Computed values

HISS gives TaW3 (#71) (-2% biaxial strain parallel to (001)) a V/N of 15.8 Å³/atom. r2SCAN gives SrPtO3 (Cmcm) a computed lowest direct bandgap of 1.421 eV. HSE06 predicts that Mn2Ge (P63/mmc) (-0.5% biaxial strain in the (0001) plane) (remark: doubtful; without LO-TO splitting) has a highest Γ-point phonon frequency of 228 cm-1. HSE12 predicts that Ir4Bi3SbP4 (#1) (remark: doubtful: it includes the strain energy of another functional's geometry) has a formation energy referenced to the P21/c phases of IrSbP and IrBiP of 6.567 meV per atom. MACE-MPA-0 (machine-learned potential) predicts that Sc4SnB2Se (#187) has a formation enthalpy of -0.65 eV per atom. LDA gives Sc3Pd2Ga3Si (P-62m) (remark: doubtful) a density of states within about 0.2 eV of the Fermi energy of 0.384 states/eV per atom. PBEsol gives Ga7Sb5As2 (#160) (P = 4 GPa) (remark: without LO-TO splitting) a highest Γ-point phonon frequency of 269 cm-1. LDA predicts that Lu2Rh2Sb (#71) (using the La2Rh2Sb cell parameters) has a density of states within about 0.2 eV of the Fermi energy of 0.526 states/eV per atom. r2SCAN predicts that TiV5 (#12) (remark: without LO-TO splitting) has a highest Γ-point phonon frequency of 253 cm-1. r²SCAN+SOC gives tetrataenite (NiFe) (strained +2.4% in shear between [001] and [100]) a net spin moment of 1.76 μB/atom. In experiments on unstrained Fe0.5Ni0.5 (alloy, Fm-3m), the saturation moment per atom is 1.56 μB (single crystal, 300 K, disordered, volume magnetization). PET-OMat-S (machine-learned potential) gives LiTaTe2 (#194) a formation enthalpy of -0.56 eV per atom. HSE06 gives ordered GaP0.75Sb0.25 (#38) a computed energy gap of 0.83 eV. sX-LDA gives ScTa3Zr2 (#189) a computed energy gap of 0.00 eV. WC predicts that ordered In0.25Al0.75P (#115) (P = 2 GPa) has a V/N of 21.1 Å³/atom. r2SCAN gives LaScO3 (#148) a density of 5.360 g/cm^3, a mean distance to the closest neighbouring atom of 2.149 Å, a lattice constant a of 5.688 Å, a c lattice constant of 15.38 Å and a mean bond length between the Sc site and its 6 nearest neighbours of 2.142 Å. When LaScO3 (perovskite, Pnma) is measured, the density is 5.786 g/cm³ (from unit-cell volume). MS1 predicts that GaAlBP3 (#156) (P = 16 GPa) has a computed lowest direct bandgap of 2.096 eV.